Simulation summary

Sc4AlN5 (Immm) | LDA | calculated HOMO-LUMO gap: 0.098 eV
PdSeS (P21/c), Pd_{Se} (q = 0), 24 atoms/cell | r2SCAN | calculated HOMO-LUMO gap: 0.000 eV
ZrSn3S4Se4 (P3m1), Cl substituting for S (site 1 of 4), 1 in 12 | PBE+D3(BJ) | calculated HOMO-LUMO gap: 0.000 eV
SnZnSeTe (P3m1), Cu_{Sn} (3-fold site), 1 in every 8 substituted | LDA (remark: doubtful: the moment doesn't fit the electron count, so bands are partly filled on this k-mesh) | calculated HOMO-LUMO gap: 0.000 eV